formula; space group; case; functional; remark; result
Sn₂AgLi₂; I4₁/amd; r2SCAN structure; r²SCAN + Boltzmann transport with a constant mean free path; not checked against measurements; "orbital contribution to the transverse MR ratio (3-axis avg., B·λ = 100 T·nm) 1.9 %; orbital contribution to the transverse MR ratio (3-axis avg., B·λ = 1000 T·nm) 47 %; longitudinal orbital magnetoresistance Δρ/ρ at Bℓ = 100 T nm, averaged over three axes 0.72 %; longitudinal orbital magnetoresistance Δρ/ρ at Bℓ = 1000 T nm, averaged over three axes 11 %"
wurtzite GaN; P63mc; interstitial Al, charge +3, no free-carrier scattering, 1e20 defects/cm³, averaged over directions; PBEsol (partly with r²SCAN force constants) + T-matrix and Boltzmann transport; "the same calculation in r2SCAN missed its lab check on dopants that give free carriers; the defect's scattering is probably a little low"; "κph at room temperature for a 20 nm phonon-boundary scattering length 12.3 W/m·K; κph at room temperature for a 100 nm phonon-boundary scattering length 21.7 W/m·K; κph at room temperature for a 1000 nm phonon-boundary scattering length 36.6 W/m·K"
Mo(100) + 15.2 S/nm² (adsorbed on the bare surface); -; reaction H2S(g) → S(surface) + H2(g), 0.79 nm² cell; r²SCAN+rVV10; "this method missed its lab check; a rebuilt layer, which a real surface needn't reach; r2SCAN+rVV10's magnetism here may be an artefact"; mean reaction energy between zero coverage and this coverage -2.18 eV
N-decorated O vacancy near the interface of amorphous SiO₂ on amorphous InGaZnO₄; -; 0.7 Å into the amorphous InGaZnO4 from interface 2; r2SCAN; "one site in one model; the glass itself may hold the carrier; the same calculation in HSE06 missed its lab check"; "defect level (+2/+1) above EV of a-InGaZnO₄ 0.57 eV; defect level (+1/-1) above EV of a-InGaZnO₄ 0.99 eV"